When silicon dangling bond with two Si neighbors and one O neighbor, near the interface between Si(001) and HfSiO₄ (0.6 Å into the Si from interface 2, the lower (001) face of Si against HfSiO4, total charge 0, reaction: Si• + H2O → Si-OH + H) is calculated with r²SCAN + harmonic transition-state theory (remark: one path at one site in one model; the bonds that change differ from those named; the released atom ends up bonded, not free; the products have a lower arrangement; only H's modes are counted; no tunnelling; not checked against measurements), the kH/kD for the reverse reaction at 125 °C is 2.4 and the kH/kD for the reverse reaction at 400 °C is 1.9.

We ran r²SCAN + harmonic transition-state theory on V_O defect in the interface region of Si₄O₅N₂ on Si(001) (0.3 Å into the amorphous Si4O5N2 from interface 1, total charge +1, reaction: Si-H-Si → Si-Si + H on a nearby anion) (remark: one path at one site in one model; an end point may not be fully relaxed; more than one step, with one saddle converged; the products have a lower arrangement; only H's modes are counted; no tunnelling; not checked against measurements) and found that its kH/kD for the reverse reaction at 125 °C is 5.1 and its kH/kD for the reverse reaction at 400 °C is 2.7.

We ran r²SCAN + harmonic transition-state theory on a carbon dangling bond (C on a top-layer Si site, with three C neighbors) near the interface between SiO₂ and the polar faces of 4H-SiC (model 4) (0.9 Å into the 4H-SiC from interface 1, the Si face, (0001), of 4H-SiC against SiO2, total charge 0, reaction: C-H + H2O → C-OH + H2) (remark: one path at one site in one model; the products have a lower arrangement; only H's modes are counted; no tunnelling; not checked against measurements) and found that its kH/kD for the reverse reaction at 125 °C is 1.6 and its kH/kD for the reverse reaction at 400 °C is 1.6.

We ran r²SCAN + harmonic transition-state theory on a Si dangling bond backed by two O and one Si near the SiO₂/Si(001) interface (model 2) (0.9 Å into the amorphous SiO2 from interface 1, total charge 0, reaction: Si• + H2O → Si-OH + H) (remark: one path at one site in one model; the bonds that change differ from those named; only H's modes are counted; no tunnelling; not checked against measurements) and found that its kH/kD for the reverse reaction at 125 °C is 1.3 and its kH/kD for the reverse reaction at 400 °C is 1.4.

We ran r²SCAN + harmonic transition-state theory on an N dangling bond bonded to two Si, close to the interface of Si₃N₄ on (001) Si (3.0 Å into the amorphous Si3N4 from interface 1, total charge 0, reaction: N• + H2 → N-H + H) (remark: one path at one site in one model; the released atom ends up bonded, not free; an end point may not be fully relaxed; only H's modes are counted; no tunnelling; not checked against measurements) and found that its kH/kD for the reverse reaction at 125 °C is 4.3 and its kH/kD for the reverse reaction at 400 °C is 2.4.

We ran r²SCAN + harmonic transition-state theory on a Si dangling bond back-bonded to three O atoms near the interface of SiO₂ on Si₀.₅Ge₀.₅(001) strained to Si (3.6 Å into the amorphous SiO2 from interface 2, total charge 0, reaction: Si• + H2O → Si-OH + H) (remark: one path at one site in one model; an end point may not be fully relaxed; only H's modes are counted; no tunnelling; not checked against measurements) and found that its kH/kD for the reverse reaction at 125 °C is 1.4 and its kH/kD for the reverse reaction at 400 °C is 1.4.

We ran r²SCAN + harmonic transition-state theory on non-defect O atom near the interface of a-InGaZnO₄ with an a-SiO₂ overlayer (interface model 2) (1.7 Å into the amorphous SiO2 from interface 1, total charge +1, reaction: O-H → H on another O, sought towards the channel's middle) (remark: one path at one site in one model; only H's modes are counted, with one too many at the saddle; no tunnelling; not checked against measurements) and found that its kH/kD for the reverse reaction at 125 °C is 1.8 and its kH/kD for the reverse reaction at 400 °C is 1.4.

When missing O atom near the interface of amorphous Al₂O₃ with amorphous InGaZn₄O₇ (0.2 Å into the amorphous InGaZn4O7 from interface 2, total charge +1, reaction: H in the O vacancy → the vacancy + H on a nearby anion) is calculated with r²SCAN + harmonic transition-state theory (remark: one path at one site in one model; may include a change elsewhere in the stack; the end differs between HSE06 and r2SCAN; only H's modes are counted; no tunnelling; not checked against measurements), the kH/kD for the reverse reaction at 125 °C is 6.3 and the kH/kD for the reverse reaction at 400 °C is 3.0.

When a Ga dangling bond back-bonded to three N atoms near the Al₂O₃/Al₀.₂₅Ga₀.₇₅N(0001) interface (0.9 Å into the Al0.25Ga0.75N from interface 1, the Ga face, (0001), of Al0.25Ga0.75N against Al2O3, total charge +1, reaction: Ga-H + H on an anion → bare Ga + H2) is calculated with r²SCAN + harmonic transition-state theory (remark: one path at one site in one model; only H's modes are counted; no tunnelling; not checked against measurements), the kH/kD for the reverse reaction at 125 °C is 1.9 and the kH/kD for the reverse reaction at 400 °C is 1.9.

When missing O atom near the interface of amorphous HfO₂ with amorphous SiO₂ (0.3 Å into the amorphous HfO2 from interface 1, total charge 0, reaction: the O vacancy + H2 → 2 H on its cations) is calculated with r²SCAN + harmonic transition-state theory (remark: one path at one site in one model; the H2 is bound to the site; only H's modes are counted; no tunnelling; not checked against measurements), the kH/kD for the reverse reaction at 125 °C is 2.0 and the kH/kD for the reverse reaction at 400 °C is 1.7.

We ran r²SCAN + harmonic transition-state theory on V_O near the Al₂O₃/GaAs(001) interface (Ga-terminated GaAs) (0.1 Å into the amorphous Al2O3 from interface 1, the upper cation-terminated (001) face of GaAs against Al2O3, total charge +1, reaction: H in the O vacancy → the vacancy + H on a nearby anion) (remark: one path at one site in one model; the products have a lower arrangement; only H's modes are counted; no tunnelling; not checked against measurements) and found that its kH/kD for the reverse reaction at 125 °C is 4.6 and its kH/kD for the reverse reaction at 400 °C is 2.6.

When a Si dangling bond (backed by two O and one Ge) near the interface of SiO2 on Ge(001) (1.1 Å into the amorphous SiO2 from interface 2, total charge +1, reaction: Si-H + H on an anion → bare Si + H2) is calculated with r²SCAN + harmonic transition-state theory (remark: one path at one site in one model; the bonds that change differ from those named; only H's modes are counted, with one too many at the saddle; no tunnelling; the same calculation in HSE06 missed its lab check), the kH/kD for the reverse reaction at 125 °C is 1.8 and the kH/kD for the reverse reaction at 400 °C is 1.6.

We ran r²SCAN + harmonic transition-state theory on a Ge dangling bond (backed by three Ge) near the interface of Al2O3 on Ge(001) (0.7 Å into the Ge from interface 1, the upper (001) face of Ge against Al2O3, total charge +1, reaction: Ge-H + H on an anion → bare Ge + H2) (remark: one path at one site in one model; an end point may not be fully relaxed; only H's modes are counted; no tunnelling; not checked against measurements) and found that its kH/kD for the reverse reaction at 125 °C is 1.7 and its kH/kD for the reverse reaction at 400 °C is 1.8.

When an N dangling bond (backed by two Si) near the interface of Si2N2O on Si(001) (0.9 Å into the amorphous Si2N2O from interface 1, total charge +1, reaction: among the atoms of N-H + H on an anion, a step that breaks Si-H, Si-Si, Si-H and N-H and forms Si-Si, Si-N and H-H) is calculated with r²SCAN + harmonic transition-state theory (remark: one path at one site in one model; a more direct path may be much lower; an end point may not be fully relaxed; more than one step, with one saddle converged; only H's modes are counted; no tunnelling; not checked against measurements), the kH/kD for the reverse reaction at 125 °C is 2.8 and the kH/kD for the reverse reaction at 400 °C is 2.2.

We ran r²SCAN + harmonic transition-state theory on missing O atom near the interface of amorphous HfO₂ with amorphous InGaZnO₄ (2.4 Å into the amorphous InGaZnO4 from interface 1, total charge +1, reaction: H in the O vacancy → the vacancy + H on a nearby anion) (remark: one path at one site in one model; the products have a lower arrangement; only H's modes are counted; no tunnelling; not checked against measurements) and found that its kH/kD for the reverse reaction at 125 °C is 4.5 and its kH/kD for the reverse reaction at 400 °C is 2.5.

When a normal near-interfacial Ge-Ge bond in a nitrided-GeO₂-on-Ge structure ((001) orientation) (1.1 Å into the Ge from interface 2, total charge +1, reaction: Ge-H-Ge → Ge-Ge + H on a nearby anion) is calculated with r²SCAN + harmonic transition-state theory (remark: one path at one site in one model; the products have a lower arrangement; only H's modes are counted; no tunnelling; not checked against measurements), the kH/kD for the reverse reaction at 125 °C is 3.5 and the kH/kD for the reverse reaction at 400 °C is 2.2.